| Crystal | Symmetry | Method | Mass per unit volume [g cm⁻³] | Mean distance to the closest neighbouring atom [Å] | Lattice constant a [Å] | Mean distance between the cadmium site and the 6 closest atoms [Å] | measured |
|---|---|---|---|---|---|---|---|
| CdO | Fm-3m | PBEsol | 8.178 | 2.354 | 4.707 | 2.354 | density 8.15 g/cm³ (cubic, 298 K), a = 4.695 Å (298 K) |